First-principles data

According to DFT (PBEsol), ordered Ta$_{0.5}$Nb$_{0.5}$P (Pmm2, No. 25) (under biaxial strain of -1% in the (001) plane) has a lattice constant a of 3.283 Å, a lattice constant b of 3.283 Å, a lattice constant c of 11.40 Å, a density of 9.076 g/cm³, a mean distance to the nearest neighbour of 2.508 Å and a shortest distance from P to its first shell of neighbours of 2.507 Å.
At the DFT (PBEsol) level, BaMn$_2$SnO$_6$ (P4/mmm, No. 123) shows a lattice constant a of 3.849 Å, a lattice constant c of 7.631 Å, a density of 6.784 g/cm³, a mean distance to the nearest neighbour of 2.060 Å, a shortest distance from O to its first shell of neighbours of 1.869 Å and a longest distance from O to its first shell of neighbours of 1.946 Å.
At the DFT (PBEsol) level, Co$_2$Ni$_5$ (Immm, No. 71) ([100] axis strained uniaxially by -1%) shows a lattice constant a of 2.416 Å, a lattice constant b of 3.490 Å, a lattice constant c of 17.13 Å, a density of 9.456 g/cm³, a mean distance to the nearest neighbour of 2.416 Å and a shortest distance from Ni to its first shell of neighbours of 2.416 Å.
According to DFT (PBEsol), MoP (P6$_3$/mmc, No. 194) has a lattice constant a of 3.204 Å, a lattice constant c of 12.74 Å, a density of 7.447 g/cm³, a mean distance to the nearest neighbour of 2.437 Å, a shortest distance from Mo to its first shell of neighbours of 2.433 Å and a longest distance from Mo to its first shell of neighbours of 2.448 Å. Experimentally, MoP (hexagonal, P-6m2) has a density of 7.34 g/cm³ (298 K).
According to DFT (PBE), ordered W$_{0.5}$Mo$_{0.5}$N (P$\bar{3}$m1, No. 164) ([0001] axis strained uniaxially by +1.5%) has a lattice constant a of 2.842 Å, a lattice constant c of 5.825 Å, a density of 12.55 g/cm³, a mean distance to the nearest neighbour of 2.190 Å, a shortest distance from N to its first shell of neighbours of 2.187 Å and a longest distance from N to its first shell of neighbours of 2.200 Å.
According to DFT (PBEsol), In$_6$AlP$_4$As$_3$ (R3m, No. 160) ([0001] axis strained uniaxially by +1%) has a lattice constant a of 4.167 Å, a lattice constant c of 72.46 Å, a density of 4.866 g/cm³, a mean distance to the nearest neighbour of 2.537 Å, a shortest distance from Al to its first shell of neighbours of 2.372 Å and a longest distance from Al to its first shell of neighbours of 2.496 Å.
At the DFT-LDA level, Ge5Si6C5 (Cm) (at 12 GPa) shows a lattice constant a of 15.05 Å, a lattice constant b of 2.885 Å, a lattice constant c of 11.86 Å, a density of 4.868 g/cm³, a mean distance to the nearest neighbour of 1.885 Å and a shortest distance from C to its first shell of neighbours of 1.653 Å.
According to DFT (PBEsol), AlBNAs (R3m) has a lattice constant a of 3.251 Å, a lattice constant c of 16.25 Å, a density of 4.243 g/cm³ and a mean distance to the nearest neighbour of 1.791 Å.
At the DFT (PBEsol) level, GaBCO (P3m1, No. 156) (at 10 gigapascals) shows a lattice constant a of 2.839 Å, a lattice constant c of 4.894 Å, a density of 5.276 g/cm³ and a mean distance to the nearest neighbour of 1.737 Å.
At the DFT (PBEsol) level, Nb4AsP3 (C2) (+2% uniaxial strain along [010]) shows a lattice constant a of 4.713 Å, a lattice constant b of 11.59 Å, a lattice constant c of 4.713 Å, a density of 6.963 g/cm³, a mean distance to the nearest neighbour of 2.532 Å and a shortest distance from Nb to its first shell of neighbours of 2.521 Å.
At the DFT (PBE) level, OsAl2 (I4/mmm) (-1.6% biaxial strain in the (001) plane) shows a lattice constant a of 3.133 Å, a lattice constant c of 8.435 Å, a density of 9.796 g/cm³, a mean distance to the nearest neighbour of 2.598 Å, a shortest distance from Os to its first shell of neighbours of 2.598 Å and a longest distance from Os to its first shell of neighbours of 3.133 Å. When unstrained OsAl2 (MoSi2 type, I4/mmm) is measured, a = 3.162, c = 8.302 Å.
According to PBE+U, Eu$_2$SrAlP$_3$ (Cmce, No. 64) has a lattice constant a of 18.62 Å, a lattice constant b of 6.420 Å and a lattice constant c of 12.35 Å.
According to DFT (PBE), Mg$_4$Tb$_2$Fe$_3$Al$_5$ (Ama2, No. 40) has a lattice constant a of 9.443 Å, a lattice constant b of 8.112 Å and a lattice constant c of 13.41 Å.
According to DFT-LDA, TiMo$_3$Fe$_8$ (P3m1, No. 156) has a lattice constant a of 4.596 Å, a lattice constant c of 7.453 Å, a density of 9.530 g/cm³, a mean distance to the nearest neighbour of 2.384 Å, a shortest distance from Mo to its first shell of neighbours of 2.657 Å and a longest distance from Mo to its first shell of neighbours of 2.837 Å.
According to DFT (PBEsol), Ti$_4$C$_3$ (R$\bar{3}$m, No. 166) (under biaxial strain of -3% in the (10$\bar{1}$0) plane) has a lattice constant a of 3.593 Å, a lattice constant c of 23.49 Å, a density of 4.472 g/cm³, a mean distance to the nearest neighbour of 2.042 Å, a shortest distance from C to its first shell of neighbours of 2.009 Å and a longest distance from C to its first shell of neighbours of 2.275 Å.
At the DFT (PBE) level, Sc$_2$VCo$_2$Si$_3$ (Cmcm, No. 63) shows a lattice constant a of 3.901 Å, a lattice constant b of 9.784 Å and a lattice constant c of 12.35 Å.
According to DFT (PBE), VNbCSi (R3m) (-0.5% biaxial strain in the (0001) plane) has a lattice constant a of 3.027 Å, a lattice constant c of 19.55 Å, a density of 5.907 g/cm³, a mean distance to the nearest neighbour of 2.224 Å, a shortest distance from Si to its first shell of neighbours of 2.671 Å and a longest distance from Si to its first shell of neighbours of 3.027 Å.
According to PBE+U, PbV$_2$SnO$_7$ (Ima2, No. 46) has a lattice constant a of 10.58 Å, a lattice constant b of 7.335 Å and a lattice constant c of 7.089 Å.
According to DFT (PBEsol), Ti$_2$PdZn (P4/mmm, No. 123) (under biaxial strain of -1% in the (001) plane) has a lattice constant a of 3.167 Å, a lattice constant c of 6.003 Å, a density of 7.378 g/cm³, a mean distance to the nearest neighbour of 2.692 Å, a shortest distance from Zn to its first shell of neighbours of 2.689 Å and a longest distance from Zn to its first shell of neighbours of 3.167 Å.
At the DFT (PBE) level, ScTaO$_4$ (Cmmm, No. 65) shows a lattice constant a of 6.720 Å, a lattice constant b of 6.940 Å, a lattice constant c of 3.137 Å, a density of 6.580 g/cm³, a mean distance to the nearest neighbour of 2.013 Å and a shortest distance from O to its first shell of neighbours of 1.974 Å.
According to DFT (PBEsol), ordered Ta$_{0.5}$Nb$_{1.5}$AsBi (Pmm2, No. 25) ([001] axis strained uniaxially by +4.5%) has a lattice constant a of 3.519 Å, a lattice constant b of 3.559 Å, a lattice constant c of 12.85 Å, a density of 10.60 g/cm³, a mean distance to the nearest neighbour of 2.701 Å and a shortest distance from Nb to its first shell of neighbours of 2.643 Å.
According to rev-vdW-DF2, ordered MoS$_{0.75}$SeTe$_{0.25}$ (P3m1, No. 156) has a lattice constant a of 3.279 Å, a lattice constant c of 25.79 Å, a density of 6.386 g/cm³ and a mean distance to the nearest neighbour of 2.495 Å.
According to DFT (PBE), NbWO4 (Cmmm) (+3% biaxial strain in the (001) plane) has a lattice constant a of 7.247 Å, a lattice constant b of 7.308 Å, a lattice constant c of 2.742 Å, a density of 7.790 g/cm³, a mean distance to the nearest neighbour of 2.045 Å and a shortest distance from Nb to its first shell of neighbours of 2.117 Å.
According to DFT (PBE), ordered In$_{0.25}$Ga$_{0.75}$As (Cm, No. 8) (under biaxial strain of +0.8% in the (100) plane) has a lattice constant a of 15.39 Å, a lattice constant b of 4.172 Å, a lattice constant c of 7.230 Å, a density of 5.049 g/cm³, a mean distance to the nearest neighbour of 2.526 Å and a shortest distance from As to its first shell of neighbours of 2.490 Å.
According to DFT (PBE), Li2TaNbO6 (R3) (-1.5% biaxial strain in the (0001) plane) has a lattice constant a of 5.109 Å, a lattice constant c of 14.08 Å, a density of 6.005 g/cm³, a mean distance to the nearest neighbour of 1.928 Å, a shortest distance from Nb to its first shell of neighbours of 1.899 Å and a longest distance from Nb to its first shell of neighbours of 2.118 Å.
According to DFT-LDA, Li$_2$HfO$_3$ (C2/m, No. 12) (under biaxial strain of +1% in the (001) plane) has a lattice constant a of 9.435 Å, a lattice constant b of 4.165 Å, a lattice constant c of 3.139 Å, a density of 6.473 g/cm³, a mean distance to the nearest neighbour of 1.963 Å and a shortest distance from O to its first shell of neighbours of 1.908 Å. Experiment gives unstrained Li2HfO3 (Cc) a density of 6.54 g/cm³ (directly measured, not X-ray density).
At the DFT (PBE) level, V$_3$Co$_{20}$B$_6$ (Fm$\bar{3}$m, No. 225) shows a lattice constant a of 10.40 Å.
At the DFT (PBEsol) level, C$_5$Si$_7$ (P3m1, No. 156) (at 1.5 gigapascals) shows a lattice constant a of 3.118 Å, a lattice constant c of 16.54 Å, a density of 3.059 g/cm³, a mean distance to the nearest neighbour of 1.850 Å, a shortest distance from Si to its first shell of neighbours of 1.878 Å and a longest distance from Si to its first shell of neighbours of 1.921 Å.
At the DFT (PBE) level, CuAu-ordered Ga2PAs (P-4m2) shows a lattice constant a of 3.976 Å, a lattice constant c of 5.627 Å, a density of 4.580 g/cm³, a mean distance to the nearest neighbour of 2.421 Å, a shortest distance from Ga to its first shell of neighbours of 2.406 Å and a longest distance from Ga to its first shell of neighbours of 2.466 Å.
According to PBE+D3(BJ), HgClI (P$\bar{4}$m2, No. 115) has a lattice constant a of 4.343 Å, a lattice constant c of 10.78 Å, a density of 5.927 g/cm³ and a mean distance to the nearest neighbour of 2.686 Å.
According to DFT (PBEsol), VNbSe$_4$ (Cmmm, No. 65) has a lattice constant a of 8.670 Å, a lattice constant b of 8.734 Å, a lattice constant c of 3.356 Å, a density of 6.009 g/cm³, a mean distance to the nearest neighbour of 2.457 Å and a shortest distance from V to its first shell of neighbours of 2.417 Å.
According to DFT (PBE), Ba2Al4AsP3 (P21) (-0.5% uniaxial strain along [100]) has a lattice constant a of 7.386 Å, a lattice constant b of 9.876 Å, a lattice constant c of 7.606 Å, a density of 3.643 g/cm³, a mean distance to the nearest neighbour of 2.593 Å and a shortest distance from As to its first shell of neighbours of 2.520 Å.